{"formula": "Pbcn Hf0.5Zr0.5O2 (111) slab in vacuum (2 cation layers)", "case": "Miller indices referred to a 4.9 × 5.7 × 5.2 Å cell, alternating Hf and Zr planes, clean surface", "xc": "LDA on r2SCAN+rVV10 geometries", "remark": "not checked against measurements; it may have no barrier to the lower form; only metastable", "surface energy σ (mean of both faces) [J/m^2]": 1.47, "magnitude of the vacuum-level step across the film [eV]": 0.20}